Calculated properties

GGA-PBE gives ZnCd2SeSTe (No. 31) (2 + 2 superlattice) an average electron effective mass of 0.07 m_e. DFT-LDA predicts that a sheet of InGaS2 (remark: doubtful: it includes the strain energy of another functional's geometry) has a formation enthalpy of -0.60 eV/atom. LDA (VWN) predicts that a nanosheet of WSe2 (tungsten diselenide) (two layers, turned 180°, Se over a hollow) has a calculated minimum vertical band gap of 1.655 eV. r2SCAN meta-GGA predicts that a nanosheet of SnS2 (tin disulfide) has an electron affinity of 5.17 eV. SevenNet-l3i5 (machine-learned potential) gives Rb2Au6P2IBr (P3m1) (1 + 1 superlattice) a volume per atom of 33.2 Å³/atom. GGA-PBEsol predicts that Nb2TiTaC2 (No. 156) (1 + 1 superlattice) has a DOS within ~0.4 eV of EF of 0.605 states/eV per atom. DFT-LDA predicts that Ta2AsP (Imm2) has a DOS within ~0.4 eV of EF of 0.213 states/eV per atom. DFT-LDA gives ordered BaTe0.5Se0.5 (No. 129) (4 + 4 superlattice) (remark: doubtful) an average electron effective mass of 0.36 m_e. DFT-LDA predicts that WMoS2Te2 (P3m1) has an average electron effective mass of 0.53 m_e. GGA-PBE predicts that AlInO3 (No. 161) has a formation enthalpy of -2.23 eV/atom. GLLB-SC gives AsSI (arsenic sulfoiodide) (No. 62) (remark: doubtful) a hole effective mass (harmonic mean over directions) of 0.543 m_e. HSE06 hybrid DFT gives a nanosheet of GeSb2Te4 (GST124) (two layers, parallel, Te over Te) a work function Φ of 4.13 eV. PET-OMAD-S+D3(BJ) (machine-learned potential) predicts that a nanosheet of PbI2 (lead iodide) (two layers, parallel, I over I) has an interlayer binding energy of the bilayer of 0.219 J/m². WC predicts that BiPdCoAs (No. 25) has a DOS within ~0.4 eV of EF of 0.754 states/eV per atom. PET-OMAD-S+D3(BJ) (machine-learned potential) gives MoWS2Se2 (P-6m2) (1 + 1 superlattice) a second-order elastic constant C44 of 29.11 GPa, a highest Γ-point phonon frequency of the simulation cell of 452.5 cm⁻¹ and a polycrystalline Poisson's ratio ν (Hill average) of 0.230. LAK predicts that AgNbO3 (silver niobate) (No. 167) (remark: doubtful: it includes the strain energy of another functional's geometry) has a formation enthalpy of -2.09 eV/atom. DFT-LDA gives a nanosheet of CrPCl (two layers, turned 180°, P over Cr) (remark: doubtful) a work function Φ of 6.30 eV. PET-OMat-S (machine-learned potential) gives ordered Cd0.5Hg0.5Se0.5Te0.5 (No. 25) a volume per atom of 33.5 Å³/atom. PBE+D3(BJ) predicts that ordered ZnSe0.5Te0.5 (No. 115) has a hole effective mass (harmonic mean over directions) of 0.186 m_e. DFT-LDA predicts that MnZnS2 (No. 156) has a net magnetization of 1.25 μB per atom. HSE06 hybrid DFT predicts that a nanosheet of Sb2SeTe2 (two layers, parallel, Se over Sb) has a calculated bandgap energy of 0.62 eV. GGA-PBEsol gives ordered In0.25Ga0.5Al0.25As0.5P0.5 (No. 6) (1 + 1 superlattice) a hole effective mass (harmonic mean over directions) of 0.149 m_e. MACE-MPA-0 (machine-learned potential) gives NaInO (No. 123) a B0 of 61 GPa. LAK predicts that PdZrSi2 (No. 31) (remark: doubtful: it includes the strain energy of another functional's geometry) has a formation enthalpy of -0.49 eV/atom.